With optB88-vdW, we obtain for C2Hf5N3 (R-3m, No. 166) (remark: doubtful: it includes the strain energy of another functional's geometry) a formation energy of -1.78 eV/atom.
Calculations on Li at the Mg position (Li_Mg) in CdMgO3Zn (P3m1, No. 156) (1 in 4) with HSE06 (remark: doubtful) yield a net spin moment of the cell of 0.060 μB and a largest spin moment on one atom of 0.195 μB.
With SevenNet-0 (machine-learned potential), we obtain for AlBe2Ni3 (P-3m1, No. 164) a volume of 10.0 Å³/atom.
With PBE+U, we obtain for CuMg2O4Zn (Pmmm, No. 47) a calculated band gap of 0.00 eV.
Calculations on SnGe5N8 (F-43m) with PBE yield a lattice constant a of 8.466 Å.
Calculations on a (10-10)-oriented Al2GaLi3O6 surface (P31m, No. 157) (9.3 Å film) with PW91 (remark: doubtful: it includes the strain energy of another functional's geometry) yield a surface energy of 1.13 J/m2.
Calculations on In substituting for Si in beta-MoSi2 (P6222) (1 in 18) with PBEsol yield a lattice constant a of 4.624 Å, a lattice constant c of 6.584 Å, a mean distance from the doped site to its 10 nearest neighbours of 2.698 Å and a change in volume per atom of 2.506 %.
With PBEsol, we obtain for a (100)-oriented B2CLaRh2 surface (I4/mmm, No. 139) (3.9 Å film) a density of states within about 0.2 eV of the Fermi level of 0.413 states/eV per atom.